monoclinic Hf₂PaLi₃Se₆ in C2/m by DFT-r2SCAN → net magnetic moment 0.0 μB/atom